Rh$_{5}$Co$_{8}$Ni$_{3}$ (space group P3m1, no. 156); SevenNet-l3i5 (machine-learned potential); C44: 59.44 GPa; polycrystalline Poisson's ratio ν (Hill average): 0.357
HgZnS$_{2}$ (space group I-42d, no. 122); PET-OMAD-S (machine-learned potential); C44: 33.89 GPa; polycrystalline Poisson's ratio ν (Hill average): 0.341; polycrystalline longitudinal sound velocity: 3.984 km/s; speed of sound (shear waves, polycrystal): 1.956 km/s; θ$_{D}$^el: 233.4 K
MoO$_{3}$ (space group P4/nmm, no. 129); DFT (PBEsol); C44: 45.75 GPa; polycrystalline Poisson's ratio ν (Hill average): 0.238; polycrystalline longitudinal sound velocity: 7.231 km/s; speed of sound (shear waves, polycrystal): 4.240 km/s; θ$_{D}$^el: 580.6 K [experiment: MoO3 (Pnma): Debye temperature 340 K (calorimetric, specific heat)]
Na$_{2}$PtI$_{6}$ (space group R-3, no. 148); PET-OMat-S+D3(BJ) (machine-learned potential); C44: 10.77 GPa; polycrystalline Poisson's ratio ν (Hill average): 0.290
Cd$_{2}$ZnS$_{2}$Te (space group P3m1, no. 156); PET-OMat-S (machine-learned potential); C44: 15.56 GPa; polycrystalline Poisson's ratio ν (Hill average): 0.330
CsRb2Ag3P2 (space group R-3m); r2SCAN meta-GGA; C44: 13.65 GPa; polycrystalline Poisson's ratio ν (Hill average): 0.303; polycrystalline longitudinal sound velocity: 2.890 km/s; speed of sound (shear waves, polycrystal): 1.537 km/s; θ$_{D}$^el: 165.5 K
AgAuCuSn (space group P3m1, no. 156); PET-OMat-S (machine-learned potential); C44: 25.00 GPa; polycrystalline Poisson's ratio ν (Hill average): 0.436
Ga2GeSe (space group I-42d); SevenNet-0 (machine-learned potential); C44: 13.11 GPa; max. Γ phonon freq. (computed cell): 203.7 cm-1; polycrystalline Poisson's ratio ν (Hill average): 0.357; polycrystalline longitudinal sound velocity: 3.280 km/s; speed of sound (shear waves, polycrystal): 1.548 km/s; θ$_{D}$^el: 178.3 K